ZnTe (zinc telluride), Ga(Zn) defect; HSE06 hybrid DFT (remark: this method missed its lab check); highest stable defect charge state 1 e; lowest value of q among the stable charge states -1 e
monoclinic gallium oxide, C(i) defect; r²SCAN with HSE06 band edges (remark: a further charge may be stable; a lower state may be missing); highest stable defect charge state 4 e; lowest value of q among the stable charge states 0.00 e